When LaPt in Cmcm, no. 63 (averaged over orientations, single crystal with fully diffuse surfaces) is calculated with PBEsol + a Boltzmann size-effect model (remark: not checked against measurements; its bulk resistivity comes from a calculation that missed its lab check), the resistivity at 295 K for a film thickness of 5 nm is 28.1 uOhm cm, the resistivity at 295 K for a film thickness of 10 nm is 22.2 uOhm cm, the resistivity at 295 K for a film thickness of 20 nm is 19.2 uOhm cm and the resistivity at 295 K for a film thickness of 50 nm is 17.4 uOhm cm.
When rock-salt LuS in Fm-3m ((001) top surface, current along [110], single crystal with fully diffuse surfaces) is calculated with r2SCAN + a Boltzmann size-effect model (remark: not checked against measurements; its bulk resistivity comes from a calculation that missed its lab check; the phonons aren't converged), the resistivity at 295 K for a film thickness of 5 nm is 32.2 uOhm cm, the resistivity at 295 K for a film thickness of 10 nm is 29.1 uOhm cm and the resistivity at 295 K for a film thickness of 20 nm is 27.6 uOhm cm.
When RhSi in Pnma, no. 62 ((101) top surface, current along [010], single crystal with fully diffuse surfaces) is calculated with r2SCAN + a Boltzmann size-effect model (remark: not checked against measurements; its bulk resistivity comes from a calculation that missed its lab check), the resistivity at 295 K for a film thickness of 5 nm is 31.2 uOhm cm, the resistivity at 295 K for a film thickness of 10 nm is 27.3 uOhm cm and the resistivity at 295 K for a film thickness of 20 nm is 25.4 uOhm cm.
We ran r2SCAN + a Boltzmann size-effect model on Mo$_3$B$_2$ in P4/mbm, no. 127 ((111) top surface, current along [10-1], single crystal with fully diffuse surfaces) (remark: not checked against measurements; its bulk resistivity comes from a calculation that missed its lab check) and found that its resistivity at 295 K for a film thickness of 5 nm is 28.2 uOhm cm, its resistivity at 295 K for a film thickness of 10 nm is 24.4 uOhm cm and its resistivity at 295 K for a film thickness of 20 nm is 22.5 uOhm cm.
When TiNi$_2$Cu in Pmmn, no. 59 ((010) top surface, current in that plane and perpendicular to [100], single crystal with fully diffuse surfaces, with the a axis shorter than b) is calculated with r2SCAN + a Boltzmann size-effect model (remark: not checked against measurements; its bulk resistivity comes from a calculation that missed its lab check), the resistivity at 295 K for a film thickness of 5 nm is 55.2 uOhm cm, the resistivity at 295 K for a film thickness of 10 nm is 41.3 uOhm cm and the resistivity at 295 K for a film thickness of 20 nm is 34.2 uOhm cm.
When L12 Al$_3$Lu ((001) top surface, current in that plane and perpendicular to [100], single crystal with fully diffuse surfaces) is calculated with r2SCAN + a Boltzmann size-effect model (remark: not checked against measurements; its bulk resistivity comes from a calculation that missed its lab check), the resistivity at 295 K for a film thickness of 5 nm is 18.6 uOhm cm, the resistivity at 295 K for a film thickness of 10 nm is 13.4 uOhm cm and the resistivity at 295 K for a film thickness of 20 nm is 10.2 uOhm cm.
We ran r2SCAN + a Boltzmann size-effect model on D022 Al3V in I4/mmm ((101) top surface, current in that plane and perpendicular to [010], single crystal with fully diffuse surfaces, D022 structure) (remark: not checked against measurements; its bulk resistivity comes from a calculation that missed its lab check) and found that its resistivity at 295 K for a film thickness of 5 nm is 104 uOhm cm, its resistivity at 295 K for a film thickness of 10 nm is 72.5 uOhm cm and its resistivity at 295 K for a film thickness of 20 nm is 53.5 uOhm cm.
We ran r2SCAN + a Boltzmann size-effect model on Ca$_2$MgPt$_2$ in Immm, no. 71 ((011) top surface, current in that plane and perpendicular to [100], single crystal with fully diffuse surfaces) (remark: not checked against measurements; its bulk resistivity comes from a calculation that missed its lab check) and found that its resistivity at 295 K for a film thickness of 5 nm is 31.9 uOhm cm, its resistivity at 295 K for a film thickness of 10 nm is 22.1 uOhm cm and its resistivity at 295 K for a film thickness of 20 nm is 16.7 uOhm cm.
We ran r2SCAN + a Boltzmann size-effect model on nickeline (NiAs) ((10-11) top surface, current along [-12-10], single crystal with fully diffuse surfaces) (remark: not checked against measurements; its bulk resistivity comes from a calculation that missed its lab check; the lattice has imaginary phonons at 295 K in one or more functionals) and found that its resistivity at 295 K for a film thickness of 5 nm is 24.5 uOhm cm, its resistivity at 295 K for a film thickness of 10 nm is 19.7 uOhm cm and its resistivity at 295 K for a film thickness of 20 nm is 17.3 uOhm cm.
We ran r2SCAN + a Boltzmann size-effect model on B27 TiSi ((111) top surface, current along [01-1], single crystal with fully diffuse surfaces) (remark: not checked against measurements; its bulk resistivity comes from a calculation that missed its lab check) and found that its resistivity at 295 K for a film thickness of 5 nm is 49.7 uOhm cm, its resistivity at 295 K for a film thickness of 10 nm is 35.7 uOhm cm and its resistivity at 295 K for a film thickness of 20 nm is 27.9 uOhm cm.
We ran r2SCAN+SOC + a Boltzmann size-effect model on Os$_2$Al$_3$ in I4/mmm, no. 139 (averaged over orientations, single crystal with fully diffuse surfaces) (remark: not checked against measurements; its bulk resistivity comes from a calculation that missed its lab check) and found that its resistivity at 295 K for a film thickness of 5 nm is 57.3 uOhm cm, its resistivity at 295 K for a film thickness of 10 nm is 44.4 uOhm cm, its resistivity at 295 K for a film thickness of 20 nm is 37.7 uOhm cm and its resistivity at 295 K for a film thickness of 50 nm is 33.9 uOhm cm.
We ran r2SCAN + a Boltzmann size-effect model on SnP in I4mm ((110) top surface, current in that plane and perpendicular to [1-11], single crystal with fully diffuse surfaces) (remark: not checked against measurements; its bulk resistivity comes from a calculation that missed its lab check) and found that its resistivity at 295 K for a film thickness of 5 nm is 58.9 uOhm cm, its resistivity at 295 K for a film thickness of 10 nm is 45.0 uOhm cm and its resistivity at 295 K for a film thickness of 20 nm is 36.2 uOhm cm.